dried amorphous SiO2 with 1.4 × 10¹⁴ free OH/cm² and strained, exposed surface Si, Ge2H6 adsorbed, in-plane cell area 1.45 nm², pressure of the gas 10 Pa by transition-state theory on ωB97M-V//r2SCAN+rVV10 (remark: not checked against measurements; one patch of a glass that a learned potential made; the slab has a lower form) → log10 of the equilibrium fractional coverage by the intact molecule at 250 °C, ignoring reactions -7.1
OH-terminated amorphous Al2O3 (7.2 OH nm⁻²), MoOCl4 adsorbed, in-plane cell area 1.11 nm², pressure of the gas 10 Pa by transition-state theory on HSE06-D3(BJ)//r2SCAN+rVV10 (remark: not checked against measurements; includes a surface proton's move; one patch of a glass that a learned potential made; the slab has a lower form) → log10 of the equilibrium fractional coverage by the intact molecule at 250 °C, ignoring reactions 0.0
a-Si3N4 surface bearing 4.3 NH2 groups and 4.3 NH groups per nm², RuO4 adsorbed on a full inhibitor layer of benzenethiol (bound by PhSH + NH2* → C6H5S* + NH3; 3.4 per nm²), in-plane cell area 1.16 nm², pressure of the gas 10 Pa by transition-state theory on HSE06-D3(BJ)//r2SCAN+rVV10 (remark: not checked against measurements; one patch of a glass that a learned potential made; the slab has a lower form; with estimated vibrations) → log10 of the equilibrium fractional coverage by the intact molecule at 250 °C, ignoring reactions -8.7
clean W(110) surface, MoO2Cl2 adsorbed on a full inhibitor layer of acetylacetone (enol) (bound by Hacac → C5H7O2* + ½ H2; 2.7 per nm²), less one molecule per cell,, in-plane cell area 1.48 nm², pressure of the gas 10 Pa by transition-state theory on r2SCAN+rVV10 (remark: not checked against measurements; with estimated vibrations) → log10 of the equilibrium fractional coverage by the intact molecule at 400 °C, ignoring reactions 0.0
bare Ru(0001), (1-ethyl-1,4-cyclohexadiene)(ethylbenzene)ruthenium adsorbed on a full inhibitor layer of acetic acid (bound by AcOH → C2H3O2* + ½ H2; 7.6 per nm²), less one molecule per cell,, 1.57 nm² cell, gas at 10 Pa by transition-state theory on r2SCAN+rVV10 (remark: not checked against measurements; with estimated vibrations) → log10 of the equilibrium fractional coverage by the intact molecule at 250 °C, ignoring reactions -10.3